Relaxed structures from a DFT study of interstitial O in amorphous In-Zn oxide (In:Zn = 5:1)

They can include metastable forms and reference structures, such as a clean host or a free molecule. Learned potentials proposed many of the starting structures, and made any amorphous part.

A periodic cell (In60O103Zn12), relaxed in r2SCAN:
175
Lattice="13.2382 0 0 0 13.2382 0 0 0 13.2382" pbc="T T T"
In 10.036 10.193 0.028
O 7.424 1.988 0.178
In 11.158 1.621 0.297
Zn 7.282 8.269 0.312
In 13.1 12.2 0.252
O 5.981 6.796 0.462
O 2.012 8.317 0.501
O 12.349 8.496 0.512
Zn 7.914 13.229 0.589
In 5.395 1.924 0.682
In 2.322 10.292 0.665
In 5.506 11.049 0.844
In 3.976 7.539 0.941
O 10.552 6.173 0.959
O 5.939 13.105 1.045
O 10.342 3.359 1.079
O 11.304 11.404 1.082
O 1.358 3.373 1.243
In 3.333 4.223 1.421
In 0.656 7.115 1.476
O 9.483 0.679 1.559
O 12.468 0.667 1.642
O 2.604 6.075 1.614
O 4.23 9.608 1.64
In 1.439 1.374 1.692
O 7.928 4.669 1.683
O 3.676 2.177 1.94
O 0.78 11.014 1.85
O 10.044 9.302 2.139
In 8.418 2.618 2.165
Zn 9.694 7.359 2.197
O 7.792 7.892 2.201
In 12.16 9.729 2.246
O 7.161 11.238 2.269
O 13.083 5.52 2.446
In 6.539 6.077 2.393
In 11.221 4.596 2.545
In 10.919 12.771 2.717
O 6.479 1.941 2.826
O 4.862 7.355 3.007
O 4.717 4.657 3.152
In 6.142 13.009 3.226
In 8.232 9.748 3.278
O 1.594 0.304 3.405
O 13.003 8.153 3.415
O 12.536 3.253 3.683
O 9.753 3.354 3.729
O 10.281 6.156 3.716
O 12.126 11.327 3.736
In 4.568 2.68 3.83
In 4.525 9.346 3.757
In 1.051 11.505 3.92
O 2.442 9.82 3.986
In 0.814 4.629 4.069
O 4.891 11.383 4.195
O 10.197 0.503 4.375
O 7.3 5.984 4.404
O 4.58 0.719 4.494
O 9.49 10.916 4.524
In 4.086 6.174 4.597
O 2.325 3.204 4.714
O 1.999 6.392 4.692
Zn 11.752 7.04 4.671
O 6.666 9.376 4.66
In 11.231 2.212 4.857
In 1.247 8.439 4.912
In 9.053 4.891 4.969
O 7.133 13.022 5.11
In 1.446 1.245 5.286
Zn 3.655 12.395 5.327
O 6.197 5.949 5.383
In 11.303 10.321 5.482
O 12.893 5.679 5.638
O 4.332 8.132 5.616
O 0.179 10.11 5.665
O 1.819 12.334 5.733
In 9.113 12.594 5.691
O 12.715 1.032 5.773
O 10.862 8.344 5.777
O 5.051 3.013 5.941
O 7.975 3.327 5.931
Zn 6.387 7.906 5.944
In 6.251 11.081 5.88
In 5.777 1.046 6.269
Zn 6.412 4.266 6.474
O 9.946 5.424 6.74
O 3.681 5.497 6.738
O 10.978 2.809 6.919
In 3.165 3.437 6.872
In 1.567 6.034 6.895
O 4.91 12.453 6.928
O 2.798 1.42 6.959
O 7.839 7.912 7.138
O 1.532 8.09 7.084
O 8.002 11.33 7.101
O 11.408 11.66 7.174
O 1.095 4.046 7.342
In 11.901 4.711 7.252
In 0.712 11.277 7.3
O 9.528 0.588 7.391
In 9.881 7.414 7.42
In 3.567 8.832 7.45
O 5.508 9.834 7.527
In 11.752 0.657 7.612
In 8.891 2.628 7.61
O 6.895 1.347 7.98
O 6.511 5.02 8.165
O 11.881 6.761 8.173
O 2.614 10.649 8.197
In 7.6 9.591 8.3
O 0.38 13.101 8.266
In 8.018 12.865 8.641
O 9.799 9.19 8.7
In 2.292 0.598 8.771
In 4.672 5.67 8.8
In 4.646 11.433 8.84
O 4.118 7.634 9.01
In 0.119 7.946 8.98
O 13.132 10.094 8.955
O 3.493 3.924 9.103
In 11.137 10.731 9.131
O 12.271 4.234 9.334
O 1.403 6.207 9.296
O 8.963 3.408 9.539
In 1.228 4.087 9.481
O 9.362 6.56 9.528
O 6.651 11.475 9.512
O 4.192 0.137 9.686
O 11.452 1.143 9.684
Zn 5.782 1.255 9.654
In 7.755 5.303 9.771
O 9.472 11.797 9.751
Zn 11.247 5.91 9.973
O 1.512 2.074 10.06
O 7.329 8.91 10.269
In 1.897 10.439 10.357
O 7.731 0.598 10.548
O 5.892 2.972 10.479
In 10.943 3.102 10.536
O 5.926 6.231 10.543
O 4.041 10.196 10.488
O 1.69 12.575 10.471
In 5.168 8.345 10.748
In 9.665 8.333 10.659
O 1.115 8.528 10.752
In 0.033 0.832 10.904
O 11.693 7.581 10.929
In 3.931 3.308 11.176
In 9.869 13.204 11.165
O 11.015 10.119 11.329
In 7.435 10.789 11.277
In 7.751 2.533 11.392
In 1.984 6.743 11.427
O 2.134 4.486 11.495
O 10.787 4.918 11.678
O 7.759 4.66 11.845
O 9.785 1.929 11.91
Zn 12.765 9.216 11.924
In 3.107 13.115 11.906
O 3.866 7.294 12.033
O 12.543 2.588 12.069
O 11.777 13.141 12.117
O 4.141 1.553 12.256
Zn 5.929 5.422 12.329
O 0.848 10.716 12.302
O 8.946 8.564 12.602
O 8.692 11.841 12.595
O 0.332 6.128 12.729
Zn 11.657 6.742 12.712
O 6.253 9.74 12.654
In 0.481 4.088 12.794
O 1.34 0.455 13.027
O 4.761 4.039 13.101
In 9.288 4.851 13.215
O 3.679 11.669 13.204

A periodic cell (In60O103Zn12), relaxed in HSE06:
175
Lattice="13.2382 0 0 0 13.2382 0 0 0 13.2382" pbc="T T T"
In 10.038 10.271 0.005
O 7.408 1.986 0.158
In 13.103 12.204 0.229
In 11.162 1.64 0.285
Zn 7.236 8.305 0.335
O 5.962 6.795 0.464
O 12.386 8.462 0.54
Zn 7.91 0.003 0.582
O 2.016 8.334 0.594
In 5.385 1.909 0.65
In 2.316 10.299 0.684
O 10.509 6.175 0.949
In 3.968 7.548 0.941
In 5.472 11.077 0.883
O 10.347 3.365 1.093
O 11.324 11.418 1.079
O 5.931 13.113 1.069
O 1.394 3.347 1.231
In 3.356 4.209 1.442
O 9.492 0.689 1.548
In 0.676 7.086 1.492
O 12.464 0.685 1.622
O 2.627 6.054 1.578
In 1.436 1.364 1.702
O 7.905 4.663 1.652
O 4.225 9.62 1.669
O 0.776 11.031 1.847
O 3.72 2.178 1.952
O 10.035 9.325 2.089
In 8.418 2.628 2.159
Zn 9.699 7.372 2.209
O 7.795 7.906 2.192
In 12.162 9.723 2.229
O 7.16 11.257 2.276
In 6.548 6.091 2.382
O 13.087 5.506 2.46
In 11.212 4.602 2.559
In 10.954 12.8 2.703
O 6.52 1.928 2.84
O 4.867 7.352 3.009
O 4.708 4.646 3.175
In 6.162 13.008 3.241
In 8.235 9.774 3.265
O 1.561 0.311 3.411
O 12.987 8.159 3.43
O 12.486 3.284 3.723
O 9.725 3.362 3.734
O 10.284 6.159 3.718
O 12.123 11.317 3.717
In 4.645 2.667 3.819
In 4.521 9.345 3.768
In 1.05 11.497 3.914
O 2.441 9.817 4.002
In 0.786 4.622 4.105
O 4.901 11.374 4.212
O 10.224 0.482 4.376
O 7.289 5.915 4.381
O 4.613 0.717 4.492
O 9.486 10.892 4.547
In 4.092 6.176 4.594
O 6.678 9.386 4.65
O 2.274 3.195 4.731
O 2.004 6.394 4.684
Zn 11.734 7.048 4.704
In 11.196 2.219 4.881
In 1.24 8.436 4.9
In 9.063 4.893 4.989
O 7.148 13.008 5.116
In 1.421 1.237 5.295
Zn 3.667 12.404 5.338
O 6.227 5.952 5.353
In 11.319 10.329 5.469
O 4.347 8.129 5.618
O 12.904 5.695 5.671
O 0.189 10.113 5.658
O 1.82 12.331 5.709
In 9.123 12.58 5.691
O 12.7 1.077 5.806
O 10.883 8.37 5.819
O 5.061 2.984 5.942
Zn 6.418 7.905 5.918
In 6.26 11.076 5.884
O 7.995 3.361 5.979
In 5.794 1.024 6.274
Zn 6.403 4.268 6.479
O 3.691 5.462 6.708
O 9.972 5.506 6.711
In 3.158 3.412 6.84
O 10.947 2.864 6.905
In 1.6 6.023 6.872
O 4.926 12.446 6.935
O 2.768 1.41 6.962
O 7.852 7.95 7.135
O 1.544 8.07 7.068
O 7.992 11.325 7.117
O 11.402 11.651 7.152
O 1.121 4.06 7.34
In 11.878 4.748 7.263
In 0.743 11.262 7.284
O 9.546 0.587 7.369
In 9.877 7.459 7.444
In 3.577 8.838 7.44
O 5.499 9.851 7.534
In 11.759 0.629 7.616
In 8.894 2.605 7.628
O 6.916 1.308 7.972
O 6.517 5.048 8.161
O 11.865 6.805 8.217
O 2.618 10.632 8.188
O 0.393 13.066 8.248
In 7.561 9.587 8.328
In 8.051 12.838 8.652
In 2.289 0.586 8.775
In 4.664 5.633 8.784
O 9.757 9.215 8.761
In 0.171 7.951 8.925
O 13.132 10.079 8.923
In 4.683 11.424 8.862
O 4.096 7.59 8.96
O 3.498 3.9 9.088
In 11.157 10.723 9.104
O 12.272 4.257 9.324
O 1.402 6.198 9.296
O 8.965 3.429 9.531
In 1.234 4.076 9.454
Zn 5.804 1.223 9.65
O 9.343 6.586 9.566
O 6.703 11.455 9.574
O 4.191 0.115 9.667
O 11.497 1.198 9.655
O 9.597 11.887 9.701
In 7.737 5.327 9.776
O 1.493 2.065 10.035
Zn 11.247 5.921 9.992
O 7.15 8.85 10.238
In 1.893 10.438 10.356
O 7.775 0.633 10.513
O 5.889 2.936 10.486
In 10.948 3.114 10.521
O 5.859 6.162 10.547
O 4.016 10.177 10.46
O 1.68 12.577 10.483
In 5.095 8.297 10.699
In 9.735 8.337 10.686
O 1.107 8.521 10.729
In 0.016 0.851 10.888
O 11.678 7.557 11.007
In 3.943 3.299 11.164
In 9.847 13.217 11.184
O 11.044 10.115 11.34
In 7.414 10.642 11.342
In 7.759 2.543 11.375
In 1.965 6.72 11.393
O 2.143 4.466 11.458
O 10.778 4.898 11.679
O 7.766 4.661 11.836
O 9.798 1.944 11.902
Zn 12.779 9.19 11.942
In 3.079 13.11 11.922
O 3.808 7.329 12.03
O 12.554 2.598 12.072
O 11.778 13.157 12.105
O 4.116 1.542 12.242
Zn 5.935 5.398 12.348
O 0.859 10.706 12.307
O 8.789 8.822 12.473
O 8.667 11.86 12.556
O 0.366 6.091 12.739
O 6.178 9.756 12.723
In 0.539 4.055 12.781
Zn 11.692 6.689 12.754
O 1.341 0.447 13.053
O 4.748 4.014 13.097
In 9.29 4.824 13.21
O 3.659 11.672 13.214
